Simulation summary

- zinc-blende Si0.5Ge0.5, Ag on the Si site (Ag_Si), an ordered alloy, charge -1, spin 1, about C3v symmetry, nucleus: Ge with 4 Si at 2.39 to 2.40 Å, 6.12 Å from the atom with the most spin, mean of 3 alike: HSE06 (remark: the ground state is unsure; the isotropic part lacks core polarization) principal HFCC A(⁷³Ge), smallest in magnitude -2.56 MHz, intermediate-magnitude principal value of the ⁷³Ge hyperfine tensor -2.64 MHz, germanium-73 hyperfine interaction along the principal axis of strongest coupling -4.55 MHz
- CH4(ads) → CH3(ads) + H(ads) on Si-terminated CoSi2(111) at a CH3 precoverage of 5.4 nm⁻², 1.12 nm² cell: harmonic transition-state theory on r2SCAN+rVV10//rev-vdW-DF2 (remark: the same calculation in rev-vdW-DF2 missed its lab check on clean surfaces' barriers; the surface itself rearranges; the layer rearranges into a lower form than its reference) log10(k_rev/s⁻¹) at 300 °C, per site at unit coverages -2.7
- beta-gallium sesquioxide (C2/m, monoclinic), Li-Zn pair (Li_i–Zn_Ga), charge +2, spin 1, on the Ga site with 4 O at a mean 1.84 Å, about Cs symmetry, nucleus: Ga with 4 O at 1.83 to 1.86 Å, 3.25 Å from the atom with the most spin: PBEsol on HSE06 geometries (remark: the isotropic part lacks core polarization) gallium-69 contact hyperfine constant -27.2 MHz, b(⁶⁹Ga) (axial hf term, A∥ = a + 2b) 0.66 MHz
- hydroxyl-terminated hexagonal La2O3(0001) with a surface OH density of 10.0 nm⁻², surface O atom (bonded to H and 2 La, and to Si of the adsorbate; donating an H bond to O; 0.2 Å above the adsorbate-free surface's top heavy atom) beside the adsorbed product of the step O-H* + Si2Cl6 → O-Si(SiCl3)Cl2* + HCl (SiCl3 = trichlorosilyl), coverage 0.83 per nm²: PBEsol ΔSCF on r2SCAN+rVV10 geometries (remark: its lab check passed, but had no case like this; one of several forms of this termination; the surface is metastable, as it has a lower form; the product may have lower forms; a little less sure, as it converged slowly) O 1s core ionization energy (relative to the vacuum level of the surface with no adsorbate, calibrated using one experimental peak) 535.31 eV
- InGaZnO4 (R3m) doped with boron to 7.7×10²⁰ atoms/cm³ (6.25% of the zinc sites), crystal with Ga and Zn in separate layers, periodic array of neutral dopants, at the undoped r2SCAN lattice, site symmetry m, no spin-orbit coupling: LAK on r2SCAN geometries (remark: the same calculation in HSE06 missed its lab check; another form is close in energy, and other methods may prefer it) εF − εv 2.929 eV, upward shift of the absorption onset energy 0.959 eV, conduction-electron optical mass m_opt 0.398 mₑ, Drude plasma frequency 1.63 eV
- elementary step Ir(acac)(CO)2* → Ir(CH3C(O)CC(CH3)O)(CO)2* + H* on Al-precovered Ir(111) (11.2 Al/nm²), 1.61 nm² cell, acac: acetylacetonate: optB88-vdW//rev-vdW-DF2 (remark: the same calculation in rev-vdW-DF2 missed its lab check on clean surfaces' barriers; the surface itself rearranges; a bond is so stretched that an adsorbate may be little more than its pieces; the layer rearranges into a higher form than its reference, and a lower one may exist; it may split as it lands; the barrier may be far too high, as the path may not begin at the reactant's lowest pose; the search may have missed a lower arrangement of the layer; the barrier may be too low, as DFT didn't follow the whole path) activation energy from the adsorbed reactant 1.32 eV
- reaction Ti(HN(CH3)2)CpN* → TiCpN* + HN(CH3)2* on N/Ti-terminated TiN(100): r2SCAN+rVV10//rev-vdW-DF2 (remark: this method puts whole depositions too far uphill) ΔE of reaction with adsorbates at infinite separation -0.06 eV
- reaction cyclo[CH(Si)CHCHCHCH]* → (Cp)* + Si* on Si-terminated Mo5Si3(110): rev-vdW-DF2 (remark: not checked against measurements) ΔE of reaction with adsorbates at infinite separation 0.48 eV
- Al(CH3)2F_ads → Al(CH3)2_ads + F_ads on aluminum-terminated NiAl(100): RPBE//rev-vdW-DF2 activation energy from the adsorbed reactant 0.36 eV, transition-state energy relative to the gas-phase reactant -0.80 eV
- W(110) surface with a 1/2 ML (2×1) oxygen overlayer in threefold sites, S atom (in C2H5S; bonded to C, and to 3 W of the surface) of reacted EtSH (split into C2H5S (on W) and H (on W)), coverage 0.88 per nm²: PBEsol ΔSCF on r2SCAN+rVV10 geometries (remark: not checked against measurements; other products may be lower) core-level S 2p3/2 binding-energy shift (relative to S bonded to H and C in gaseous EtSH, after adding the adsorbate-free surface's work function) -1.45 eV
- a-SiO2 on a-InGaZnO4, In atom (bonded to 5 O at 1.98 to 2.42 Å; 4.8 Å from the defect's centre; 0.6 Å into the amorphous SiO2 from the interface) at an O vacancy with added S (charge +6; 2.8 Å into the amorphous InGaZnO4 from the interface) in a stack: r2SCAN ΔSCF on HSE06 geometries (remark: atoms' shifts narrowly missed their lab check; one small model of the interface; includes a wider rearrangement of the stack; an unsure alignment; atoms move off their sites; the passivant doesn't stay bonded at the defect) change in the same atom's In 3d binding energy on introducing the defect 1.23 eV
- an α-In2Se3-type monolayer of Ga2SeTe2 (Se-Ga-Te-Ga-Te from the bottom), the polar form is the one with its fourfold metal below, in a form that is polar, but stacked as AbBaC, on its own relaxed lattice: PBEsol (remark: not checked against measurements; rough, as the gap is nearly or fully closed; the gap closes away from the polar form, so it's sensitive to the k-mesh) energy relative to the polar phase 3.91 meV per 5-atom cell
- ordered Ga0.25Al0.75P (P-43m, cubic), Pt on the Al site (Pt_Al), an ordered alloy: HSE06 nearest-neighbour distance dNN of Pt (neighbour: P), charge -1 2.34 angstrom, Pt displacement from the ideal lattice site, charge state -1 0.14 angstrom, nearest-neighbour distance dNN of Pt (neighbour: P), charge -2 2.34 angstrom, Pt displacement from the ideal lattice site, charge state -2 0.01 angstrom
- wurtzite AlN (P63mc), Mg on Al's site next to Zn on Al's site, charge -1, spin 1/2, about Cs symmetry, nucleus: N with 4 Al at 1.88 to 1.90 Å, 2.95 Å from the atom with the most spin, mean of 2 alike: HSE06 ¹⁴N A-tensor eigenvalue of smallest magnitude 0.20 MHz, principal component of A(¹⁴N) with the second-largest magnitude 0.23 MHz, largest-magnitude principal value of the ¹⁴N hyperfine tensor 4.84 MHz, core contribution to A_iso(¹⁴N) -1.40 MHz
- (0001) β-Si3N4 bearing 6.0 Si-H bonds and 6.0 NH groups per nm², etch step (*N)2(*NH)SiH + HF(g) + H2O(g) → (*N)2SiHF···*NH2 + H2O(g) (HF adding across the Si-N back bond (to *NH), with H2O as the proton's relay), 1.50 nm² cell: r2SCAN+rVV10 (remark: charges from the smooth valence density) transition-state Bader charge q of the reacting silicon atom 3.01 e, transition-state Bader charge q of the reacting nitrogen atom -1.88 e, transition-state Bader charge q of the reacting fluorine atom -0.84 e, transition-state Bader charge q of the reacting oxygen atom -1.31 e
- molybdenum (Im-3m, cubic), substitutional-interstitial Ti-B pair (Ti on the Mo site), 108-site supercell, 4.81 Å apart, sharing 1 host neighbour, B beside 6 Mo: RPBE on rescaled r2SCAN geometries (remark: not checked against measurements; the interaction reaches far, so further shells and periodic images may matter) Eb (positive if bound) 0.078 eV
- C-type yttrium sesquioxide, Y-vacancy-assisted migration of Y-site Zn, path: the lowest for long-range travel, charge -4: r2SCAN (remark: the pair may not be bound; a rival form or path lies close; not checked against measurements) energy barrier to migration with the cell volume changed hydrostatically by +1.5% 2.503 eV, lowest migration barrier over all orientations under -2% biaxial strain in the (001) plane 1.920 eV, lowest migration barrier over all orientations under +2% biaxial strain in the (001) plane 2.347 eV, lowest migration barrier over all orientations with uniaxial stress along [110] giving -1% strain 2.338 eV, lowest migration barrier over all orientations with uniaxial stress along [110] giving +1% strain 2.397 eV
- bare α-Al2O3(0001), reaction AlCl3(NMe3)2* + 3 H* (on O) → Al vacancy holding 3 H + AlCl3(NMe3)2(g) at a top Al atom (originally bonded to 3 O), 1.37 nm² cell: HSE06-D3(BJ)//r2SCAN+rVV10 (remark: not checked against measurements; a state may be metastable) desorption energy of the volatile etch product 2.14 eV
- bare C54-TiSi2(001), O atom (in C3CoO3; bonded to C, and to Ti of the surface; O-C 1.18 Å, O-surface Ti 2.43 Å) of reacted Co(CO)3(NO) (split into C3CoO3 (on Si and Ti), N (on Si and Ti) and O (on Si and Ti)), coverage 0.64 per nm²: r2SCAN+rVV10 (remark: the thin slab distorts; the surface is metastable, as it has a lower form; other products may be lower) vertical position with respect to the top non-H surface atom prior to adsorption 2.4 angstrom
- amorphous InGaZnO4 quenched at 3 K/ps, O atom (bonded to 1 In, 1 Ga and 1 Zn; 3.43 Å from the defect) at an O vacancy (charge +2; the missing O was bonded to 1 In and 1 Ga; nearest metals In at 2.3 Å, Zn at 2.9 Å, Ga at 3.1 Å, In at 3.2 Å and In at 3.3 Å): r2SCAN (remark: such values missed their lab check; a learned potential made the glass; includes a lasting rearrangement of the glass) ¹⁷O quadrupole coupling constant (C_Q) 5.75 MHz, electric field gradient asymmetry parameter 0.22
- zinc-blende InP (F-43m), In on P's site, charge 0, spin 1, about C3v symmetry, nucleus: P with 4 In at 2.55 to 2.56 Å, 8.37 Å from the atom with the most spin, mean of 6 alike: PBEsol on HSE06 geometries spin density integrated over the atom's Voronoi cell 0.021 electrons
- indium zinc oxide (amorphous, 5 In per 1 Zn), O atom (neighbours Zn at 2.07 Å (which has 5 O), In at 2.08 Å (5 O), In at 2.10 Å (6 O), In at 2.20 Å (6 O)), defect-free, quenched sample 1, 1 eV broadening, energy scale calibrated to ZnO's measured peak: r2SCAN with a full core hole (remark: such values missed their lab check; a learned potential made the glass) oxygen K-edge XAS onset (0.25 Mb cross-section threshold) 531.40 eV, O K-edge XAS centroid (528–548 eV) 538.79 eV, O K-edge XANES peak energy (peak 1 of 2) 533.0 eV, position of the 2nd of 2 oxygen K-edge absorption peaks 539.0 eV
- a 2-atom Au cluster on monolayer MoTe2, unreacted with the surface: r2SCAN+rVV10 (remark: this method missed its lab check) heaped or upright form energy, taken relative to the flat-lying form -0.09 eV
- Si–As bond breaking in the As-doped Si model cluster SiH2(OH)–AsH2 by NH2O⁻ in water, 3 further explicit waters, etchant at 1 mol/L, associative path: DLPNO-CCSD(T)/CBS//B3LYP-D4 plus ωB97M-V/SMD solvation (remark: this method missed its lab check; the change with temperature is unreliable) common logarithm of the transition-state theory (TST) rate per bond per second in 1 molar etchant at 80 °C 6.9
- solid Zr(C7H7)(C5H4Me) (C7H7 has SMILES C1=CC=C[CH-]C=C1), molecular crystal, space group P21/c, 4 formula units per primitive cell: PBE0-D4//rev-vdW-DF2 (remark: the same calculation in rev-vdW-DF2 missed its lab check on differences between like compounds; melting and decomposition are ignored; this method overstates metal-organics' vapor pressures, on average over tenfold; a very soft mode may overstate the entropy and pressure) base-10 logarithm of the vapor pressure in Pa at 50 °C 2.1, base-10 logarithm of the vapor pressure in Pa at 100 °C 3.9, base-10 logarithm of the vapor pressure in Pa at 150 °C 5.3
- amorphous In-Ga-Zn-O (In:Ga:Zn = 2:3:1), Ga atom (bonded to 4 O; 2.86 Å from the defect) at interstitial H (charge -1; as a hydroxyl; nearest metals Ga at 2.3 Å, Zn at 2.5 Å, Zn at 2.8 Å, Ga at 2.9 Å and In at 2.9 Å): r2SCAN (remark: not checked against measurements; a learned potential made the glass; it may ionize in a larger cell; metals trap two of the electrons, and in HSE06 such forms are almost never as stable as charge +1; without the cell's charged background, about 0.2 eV higher per unit of positive charge; with the core hole its sign may differ) Ga 1s BE shift (initial state only) vs. mean Ga BE of the defect-free film -0.56 eV, Ga 1s binding energy shift in the initial-state approximation, relative to the same atom without the defect 0.10 eV
- w-BeO:Zn with Zn at 50% of cation sites, stress-free, one quasi-random Be24Zn24O48 cell, uniform polarization reversal through the layered hexagonal structure: LDA (remark: the same calculation in r2SCAN+rVV10 missed its lab check; real films switch at far lower fields) intrinsic coercive field from max. dE/dP along the path, forward switching 34.6 MV/cm, homogeneous-switching coercive field from the path's steepest slope, backward 35.3 MV/cm
- Pd in place of one Si atom in the top plane of the Si-terminated Mo3Si(110) surface: rev-vdW-DF2 Pd z-coordinate relative to the top atoms of the clean slab (positive towards vacuum) 0.31 angstrom, displacement Δr of Pd from its nominal lattice site 0.34 angstrom, minimum Pd–Mo interatomic distance 2.74 angstrom, Bader charge on Pd -0.56 e, maximal displacement magnitude among host atoms 0.13 angstrom
- Ge(100)-(2×1), with one OH and one H on each dimer, and every OH on the same side of the row, C atom (in C9H21O3Ti; bonded to H, O and 2 C; one of 3 alike) of the adsorbed product of the step O-H* + Ti(OiPr)4 → O-Ti(OiPr)3* + iPrOH, coverage 0.78 per nm²: r2SCAN ΔSCF on r2SCAN+rVV10 geometries (remark: not checked against measurements; the product may have lower forms) core-level C 1s binding-energy shift (relative to C bonded to H, O and 2 C in gaseous Ti(OiPr)4) -0.48 eV, initial-state part of the C 1s shift (relative to C bonded to H, O and 2 C in gaseous Ti(OiPr)4) 0.50 eV, final-state (screening) part of the C 1s shift (relative to C bonded to H, O and 2 C in gaseous Ti(OiPr)4) -0.98 eV
- silicon(IV) oxide (P4_2/mnm, tetragonal), rutile-type structure, in tension along [001], other stresses relaxed: r2SCAN (remark: past the first instability in r2SCAN) length of the most stretched Si–O bond at 17.5% tensile strain 1.939 angstrom, length of the most stretched Si–O bond at 20% tensile strain 1.967 angstrom, length of the most stretched Si–O bond at 22.5% tensile strain 1.995 angstrom, length of the most stretched Si–O bond at 25% tensile strain 2.024 angstrom, length of the most stretched Si–O bond at 27.5% tensile strain 2.054 angstrom, length of the most stretched Si–O bond at 30% tensile strain 2.084 angstrom
- boron nitride (F-43m, cubic), Bi on the B site (Bi_B): DD-RSH-CAM (remark: spin-orbit coupling matters here, and is left out; not converged with the cell's size) double donor level (2+/+) above Ev 3.30 eV, double donor level (2+/+) below Ec 3.24 eV, donor level (+/0) above Ev 4.57 eV, donor level (+/0) below Ec 1.97 eV
- amorphous In-Ga-Zn-O (In:Ga:Zn = 1:4:1), Zn atom (with a share of the trapped electrons; neighbours O at 1.98 and 2.07 Å; nearest metal Ga at 2.47 Å; 1.25 Å from the defect) at an O vacancy (charge 0; the missing O was bonded to 2 Ga and 1 Zn; nearest metals Zn at 1.3 Å, Ga at 1.5 Å, Ga at 2.9 Å, Ga at 3.2 Å and Ga at 3.3 Å): HSE06 on r2SCAN geometries (remark: such values missed their lab check; a learned potential made the glass; the sign means little, as η is near 1) QCC C_Q for Zn-67 -34.6 MHz, electric field gradient asymmetry parameter 0.90